According to PBEsol, Cd4ZnSeTe4 [I-4m2] has an orientationally averaged effective hole mass (harmonic average) of 0.143 m_0, a Hill-averaged shear modulus G_H of 15.72 GPa, a VRH-averaged elastic modulus E of 42.22 GPa, an elastic stiffness constant C11 of 70.32 GPa and an elastic stiffness constant C12 of 25.76 GPa. According to HSE06, YP5 (yttrium pentaphosphide) [P21/m, monoclinic] (+1.6% strain along [010], no Poisson relaxation) has an average nearest-neighbor distance ⟨d_NN⟩ of 2.300 angstrom, a d_min(Y–first shell) of 2.947 angstrom and a maximum distance from Y to its first-shell neighbors of 3.042 angstrom. According to HSE06, AlGa2PSb2 [I-4m2, tetragonal] (remark: doubtful: it includes the strain energy of another functional's geometry) has a ΔH_f of -0.28 eV atom⁻¹. According to HISS, Hf5Co [P4/mmm, tetragonal] has a calculated bandgap of 0.00 eV. At the HSE06 level, Ti2TaC2 [C2/c, monoclinic] shows a ΔH_f of -0.86 eV atom⁻¹. According to PET-OMat-S (machine-learned potential), ScAlGe [I4/mmm, tetragonal] has a Hill-averaged shear modulus G_H of 46.14 GPa, a VRH-averaged elastic modulus E of 117.1 GPa, an elastic stiffness constant C11 of 141.8 GPa, an elastic stiffness constant C12 of 70.49 GPa, an elastic stiffness constant C13 of 36.93 GPa and an elastic stiffness constant C33 of 187.3 GPa. According to PBEsol+DMFT, HfZr2VN4 [P2/m, monoclinic] (constrained to the HfZr2TaN4 lattice) has a largest lasting magnetic moment of any d shell in the paramagnetic regime of 1.950 μ_B and a max. d-shell μ_inst of 2.425 μ_B. At the r2SCAN level, Sc4NiPt3Sb4 [P-43m, cubic] shows a polycrystalline longitudinal elastic wave velocity v_l of 4.838 km s⁻¹, a speed of sound (shear waves, polycrystal) of 2.683 km s⁻¹ and a Debye temperature (elastic) of 323.6 K. According to r2SCAN, CaFeCoP2 [I-4m2, tetragonal] (remark: doubtful: it relaxed to a cell whose proportions differ from the given one's by over 8%) has a density of states within about 0.2 eV of the Fermi energy of 0.392 states/eV per atom, a Hill-averaged shear modulus G_H of 63.26 GPa, a VRH-averaged elastic modulus E of 154.1 GPa, an elastic stiffness constant C11 of 272.4 GPa, an elastic stiffness constant C12 of 79.17 GPa and an elastic stiffness constant C13 of 57.42 GPa. At the r2SCAN level, TiVW2 [F-43m, cubic] shows a volumetric mass density of 12.67 g/cm3, an average nearest-neighbor distance ⟨d_NN⟩ of 2.708 angstrom, an a-axis length of 6.253 angstrom and an average distance from the Ti site to its 8 nearest neighbors of 2.708 angstrom. According to rVV10, ordered Sn0.25Ge0.75Se [Cm, monoclinic] has a B_0 of 18 GPa. At the LDA+SOC level, FrBiN2 [Fd-3m, cubic] shows an elastic stiffness constant C11 of 43.40 GPa, an elastic stiffness constant C12 of 44.58 GPa and an elastic stiffness constant C44 of 22.49 GPa.